## Pb4SrSe4S [Immm]
hybrid DFT (HSE06) results
mixing enthalpy with respect to Immm SrPb4Se5 and Immm SrPb4S5: 1.755 meV atom⁻¹